Computed values

A neutral Zn antisite on the Ni site (ZnNi) in ZnNiAs (space group No. 129) (supercell of 24 atoms) was studied in rev-vdW-DF2, where its D(E) averaged from about 0.4 eV below to about 0.4 eV above EF equals 0.370 states/eV per atom.
Within DFT-HSE06, ordered W₃Se₁.₅S₀.₅ (space group No. 38) (remark: doubtful: it includes the strain energy of another functional's geometry) is found to have an E_f of 0.18 eV/atom.
Within HLE16, a sheet of Ca2MnI6 is found to have a conduction band minimum below the vacuum level of 5.09 eV.
CuVO3 (space group Cm) was studied in DFT-r2SCAN (remark: doubtful: it includes the strain energy of another functional's geometry), where its E_f equals -1.90 eV/atom.
Within DFT-HSE06, Ru₂MgCaO₆ (space group No. 149) (remark: not the ground state; doubtful) is found to have a V/N of 12.1 Å³/atom.
Within r²SCAN-L, the (110) facet of TcRb₂Cl₂I₄ (space group No. 12) (18.3 Å slab) is found to have a D(E) averaged from about 0.2 eV below to about 0.2 eV above EF of 1.485 states/eV per atom.
The (001) surface of Pd2SnP (space group Pnma) (13.6 Å film) was studied in DFT-r2SCAN, where its work function φ equals 4.64 eV.
Within DFT-PBEsol, Mg7CuPb4 (space group Imm2) (middle pair) is found to have a D(E) averaged from about 0.4 eV below to about 0.4 eV above EF of 0.232 states/eV per atom and a pair interaction energy (negative = attractive) of 0.069 eV.
Ni₂CoV₂Si₄ (space group No. 156) was studied in BLYP, where its D(E) averaged from about 0.2 eV below to about 0.2 eV above EF equals 0.560 states/eV per atom, its spin polarization around the Fermi energy equals 54.09 % and its maximum site-projected spin moment equals 0.681 μB.
Within DFT-PBEsol, the (010) facet of Al₂Te₃ (space group No. 9) (19.0 Å slab) is found to have an ionisation energy of 5.07 eV.
Within DFT-HSE06, the (110) facet of Pt (space group No. 139) (16.6 Å slab) is found to have a calculated electronic band gap of 0.00 eV. As measured, bulk Pt (Fm-3m) has a band gap of 0 eV (a metal, no gap).
A neutral missing Co atom (VCo) (next to 4 Ge) in Co₄Ca₂Ge₃P (space group No. 99) (supercell of 40 atoms) was studied in PBEsol+DMFT, where its max. long-lived d moment (PM state) equals 0.286 μB and its largest unscreened (instantaneous) d-shell local moment equals 1.395 μB.